r2SCAN+rVV10 with HSE06 band edges run on BiOBr (001) (P4/nmm) covered by Sb2S3 (100) (Pnma) finished: valence offset (film less substrate) = 1.90 eV, conduction offset (film less substrate) = 0.893 eV
r2SCAN+rVV10 run on AgCl (100) (Fm-3m) on SrMg2Sb2 (0001) (P-3m1) finished: work of separation = 1.05 J/m², shortest distance across = 2.44 Å, interface dipole = 1.01 eV